DFT results

crystal  symmetry  system  theory  remark  result
trigonal Cd$_{2}$HgSe$_{2}$Te  P3m1  -  PET-OMAD-S (machine-learned potential)  -  second-order elastic constant C$_{44}$ 11.22 GPa; Poisson's ratio ν$_{H}$ in the Hill approximation 0.370; longitudinal wave velocity of the polycrystalline aggregate 3.137 km/s; shear sound speed (polycrystalline) 1.425 km/s; elastic Debye temperature θ$_{D}$ 153.5 K
monoclinic Pt$_{4}$Ag$_{2}$Se$_{7}$S  C2  two solute atoms far from each other  DFT-r2SCAN  -  near-Fermi-level density of states (DOS, window half-width ≈ 0.4 eV) 0.467 states/eV per atom; pair interaction energy (negative = attractive) 0.042 eV
monoclinic InSiTe$_{3}$  C2/m  -  TM  -  calculated E$_{gap}$ 0.73 eV
orthorhombic VGaO$_{3}$  Cmcm  (110) facet, t$_{film}$ = 9.0 Å  BEEF-vdW  not the ground state  net magnetization 0.27 μB per atom
TiTa2NbC3  R3m  neutral Ti-on-Ta antisite (site 1 of 2), 28-atom cell, from the pure elements  PET-OMat-S (machine-learned potential)  -  defect formation energy -0.56 eV
VGe2O6  C2/c  (001) surface, 10.4 Å film  DFT-r2SCAN  -  near-Fermi-level density of states (DOS, window half-width ≈ 0.2 eV) 0.200 states/eV per atom; spin polarization near the Fermi level 100 %; largest on-site spin moment 1.269 Bohr magnetons
tetragonal Cd$_{4}$SSe$_{2}$Te  I$\bar{4}$2m  $\mathrm{Br_{Se}}$, substituted fraction x = 1/8  DFT (LDA)  -  calculated widest band gap in the vicinity of the Fermi level 0.361 eV; calculated gap between the highest occupied and lowest unoccupied levels 0.000 eV
Co7Cu3  Amm2  -  EAM (force field)  -  elastic Debye temperature θ$_{D}$ 397.9 K
W2MoS6  Cm  sheet, 2 layers  PET-OMat-S+D3(BJ) (machine-learned potential)  -  energy of cleavage 0.52 J m-2
trigonal Zr$_{3}$Ti$_{2}$NbN$_{6}$  P3m1  $\mathrm{C_{N}}$ (site 3 of 6), doped with 4.17% carbon  DFT-HSE06  -  near-Fermi-level density of states (DOS, window half-width ≈ 0.4 eV) 0.293 states/eV per atom
K2FeCuC6N6  P-1  neutral K vacancy, 32-atom cell  DFT-PBEsol  -  average displacement of first-nearest-neighbor atoms away from the defect site 0.139 Å; maximum host-atom displacement 0.686 Å
cubic scandium fluoride  -  $\mathrm{H_{F}}$, substituted fraction x = 1/24  M06-SX  -  calculated widest band gap in the vicinity of the Fermi level 6.797 eV; calculated gap between the highest occupied and lowest unoccupied levels 6.797 eV